{"formula": "MgHg2Cd2Te5", "sg": "I-4m2", "case": "interstitial Rb", "xc": "r2SCAN+rVV10", "remark": "may include the filling of a band, with the framework broken", "interstitial rubidium binding energy [eV]": 0.35}
{"formula": "rhombohedral Sc2O3", "sg": "R-3c, rhombohedral", "case": "rubidium interstitial", "xc": "r2SCAN", "remark": "with one Sc atom pushed out of its site, with the framework broken", "interstitial rubidium binding energy [eV]": -6.90}